Computed values

Ti2SiGe3 in C2 | vdW-DF2 (remark: doubtful: it includes the strain energy of another functional's geometry) | energy relative to the composition-weighted average of TiSi2 and TiGe2 in their Fddd forms 23.96 meV/atom